crystal	functional	remark	result
a-La0.55Si0.45O1.725	r2SCAN+rVV10	a learned potential made the glass; this method failed its lab check; its conductivities tend to be low	Allen–Feldman κ at 100 K 0.355 W m-1 K-1; Allen–Feldman κ at 150 K 0.460 W m-1 K-1; Allen–Feldman κ at 200 K 0.531 W m-1 K-1; Allen–Feldman κ at 250 K 0.580 W m-1 K-1; Allen–Feldman κ at 400 K 0.662 W m-1 K-1; Allen–Feldman κ at 500 K 0.690 W m-1 K-1
a-Y0.9Hf0.1O1.55	r2SCAN+rVV10	a learned potential made the glass; this method failed its lab check; its conductivities tend to be low	Allen–Feldman κ at 100 K 0.496 W m-1 K-1; Allen–Feldman κ at 150 K 0.672 W m-1 K-1; Allen–Feldman κ at 200 K 0.786 W m-1 K-1; Allen–Feldman κ at 250 K 0.860 W m-1 K-1; Allen–Feldman κ at 400 K 0.967 W m-1 K-1; Allen–Feldman κ at 500 K 0.997 W m-1 K-1
a-Pb0.5Ba0.35Bi0.15O1.075	r2SCAN+rVV10	a learned potential made the glass; this method failed its lab check; its conductivities tend to be low	Allen–Feldman κ at 600 K 0.356 W m-1 K-1
amorphous Ti61Ta33Nb6 oxide	r2SCAN+rVV10	a learned potential made the glass; this method failed its lab check; its conductivities tend to be low	Allen–Feldman κ at 100 K 0.424 W m-1 K-1; Allen–Feldman κ at 150 K 0.608 W m-1 K-1; Allen–Feldman κ at 200 K 0.745 W m-1 K-1; Allen–Feldman κ at 250 K 0.845 W m-1 K-1; Allen–Feldman κ at 400 K 1.01 W m-1 K-1; Allen–Feldman κ at 500 K 1.07 W m-1 K-1
a-B0.43C0.28N0.29 (3.231 g/cm3)	r2SCAN+rVV10	a learned potential made the glass; the glass is under strong stress; this method failed its lab check; its conductivities tend to be low	Allen–Feldman κ at 600 K 3.58 W m-1 K-1
a-Ta0.92Nb0.08O2.5	r2SCAN+rVV10	a learned potential made the glass; this method failed its lab check; its conductivities tend to be low	Allen–Feldman κ at 600 K 0.765 W m-1 K-1
a-Ge0.46S0.54	r2SCAN+rVV10	a learned potential made the glass; this method failed its lab check; its conductivities tend to be low	Allen–Feldman κ at 100 K 0.202 W m-1 K-1; Allen–Feldman κ at 150 K 0.227 W m-1 K-1; Allen–Feldman κ at 200 K 0.239 W m-1 K-1; Allen–Feldman κ at 250 K 0.245 W m-1 K-1; Allen–Feldman κ at 400 K 0.253 W m-1 K-1; Allen–Feldman κ at 500 K 0.255 W m-1 K-1
a-Ge0.31As0.08Sb0.23Te0.38	r2SCAN+rVV10	a learned potential made the glass; this method failed its lab check; its conductivities tend to be low	Allen–Feldman κ at 100 K 0.148 W m-1 K-1; Allen–Feldman κ at 150 K 0.155 W m-1 K-1; Allen–Feldman κ at 200 K 0.157 W m-1 K-1; Allen–Feldman κ at 250 K 0.158 W m-1 K-1; Allen–Feldman κ at 400 K 0.160 W m-1 K-1; Allen–Feldman κ at 500 K 0.160 W m-1 K-1
a-Si–B–N (79 at.% Si, 10 at.% B and 11 at.% N, 2.330 g/cm3)	r2SCAN+rVV10	a learned potential made the glass; this method failed its lab check; its conductivities tend to be low	Allen–Feldman κ at 100 K 0.442 W m-1 K-1; Allen–Feldman κ at 150 K 0.589 W m-1 K-1; Allen–Feldman κ at 200 K 0.674 W m-1 K-1; Allen–Feldman κ at 250 K 0.724 W m-1 K-1; Allen–Feldman κ at 400 K 0.791 W m-1 K-1; Allen–Feldman κ at 500 K 0.808 W m-1 K-1
amorphous In49Zn26Sn25 oxide	r2SCAN+rVV10	a learned potential made the glass; this method failed its lab check; its conductivities tend to be low	Allen–Feldman κ at 600 K 0.874 W m-1 K-1
a-Zn0.7Zr0.3O1.3	r2SCAN+rVV10	a learned potential made the glass; this method failed its lab check; its conductivities tend to be low	Allen–Feldman κ at 100 K 0.497 W m-1 K-1; Allen–Feldman κ at 150 K 0.661 W m-1 K-1; Allen–Feldman κ at 200 K 0.771 W m-1 K-1; Allen–Feldman κ at 250 K 0.845 W m-1 K-1; Allen–Feldman κ at 400 K 0.956 W m-1 K-1; Allen–Feldman κ at 500 K 0.989 W m-1 K-1
a-Ge0.5Sb0.11Se0.39	r2SCAN+rVV10	a learned potential made the glass; this method failed its lab check; its conductivities tend to be low	Allen–Feldman κ at 100 K 0.181 W m-1 K-1; Allen–Feldman κ at 150 K 0.194 W m-1 K-1; Allen–Feldman κ at 200 K 0.200 W m-1 K-1; Allen–Feldman κ at 250 K 0.203 W m-1 K-1; Allen–Feldman κ at 400 K 0.206 W m-1 K-1; Allen–Feldman κ at 500 K 0.207 W m-1 K-1
a-Ti0.53Al0.47O1.765	r2SCAN+rVV10	a learned potential made the glass; this method failed its lab check; its conductivities tend to be low	Allen–Feldman κ at 100 K 0.539 W m-1 K-1; Allen–Feldman κ at 150 K 0.826 W m-1 K-1; Allen–Feldman κ at 200 K 1.04 W m-1 K-1; Allen–Feldman κ at 250 K 1.20 W m-1 K-1; Allen–Feldman κ at 400 K 1.46 W m-1 K-1; Allen–Feldman κ at 500 K 1.55 W m-1 K-1
amorphous In92Mg8 oxide	r2SCAN+rVV10	a learned potential made the glass; this method failed its lab check; its conductivities tend to be low	Allen–Feldman κ at 600 K 0.907 W m-1 K-1
amorphous Zr64Al17Hf14La5 oxynitride with 38% N	r2SCAN+rVV10	a learned potential made the glass; this method failed its lab check; its conductivities tend to be low	Allen–Feldman κ at 100 K 0.429 W m-1 K-1; Allen–Feldman κ at 150 K 0.604 W m-1 K-1; Allen–Feldman κ at 200 K 0.734 W m-1 K-1; Allen–Feldman κ at 250 K 0.827 W m-1 K-1; Allen–Feldman κ at 400 K 0.977 W m-1 K-1; Allen–Feldman κ at 500 K 1.02 W m-1 K-1
a-As0.38Te0.25Se0.37	r2SCAN+rVV10	a learned potential made the glass; this method failed its lab check; its conductivities tend to be low	Allen–Feldman κ at 100 K 0.129 W m-1 K-1; Allen–Feldman κ at 150 K 0.135 W m-1 K-1; Allen–Feldman κ at 200 K 0.137 W m-1 K-1; Allen–Feldman κ at 250 K 0.139 W m-1 K-1; Allen–Feldman κ at 400 K 0.140 W m-1 K-1; Allen–Feldman κ at 500 K 0.140 W m-1 K-1